Pt₅InSi (P4/mmm) by DFT-r2SCAN => average Pt vibrational frequency ωav 110 cm-1, average In vibrational frequency ωav 133 cm-1, average Si vibrational frequency ωav 333 cm-1
Ca4Mg4Fe3H22 (P-43m) by DFT-r2SCAN => average Ca vibrational frequency ωav 190 cm-1, average Mg vibrational frequency ωav 241 cm-1, average Fe vibrational frequency ωav 260 cm-1, average H vibrational frequency ωav 1101 cm-1
CuBSe₂ (Pna2₁) by DFT-r2SCAN => average Cu vibrational frequency ωav 138 cm-1, average B vibrational frequency ωav 524 cm-1, average Se vibrational frequency ωav 189 cm-1
CaMn2PN (Cmcm) by DFT-r2SCAN => average Ca vibrational frequency ωav 198 cm-1, average Mn vibrational frequency ωav 217 cm-1, average P vibrational frequency ωav 279 cm-1, average N vibrational frequency ωav 449 cm-1